Simulation summary

When ZrZnPbAl (Pmmm, #47) is calculated with GAM, the atomic volume is 20 Å^3/atom. We ran DFT (r2SCAN) on Pt2In (P63/mmc) (at 5 GPa) and found that its atomic volume is 16 Å^3/atom. When Co4Pd3 (R-3m) is calculated with DFT-PBEsol, the atomic volume is 12 Å^3/atom. We ran DFT-PBEsol on LaCoSb (I41md) and found that its atomic volume is 23 Å^3/atom.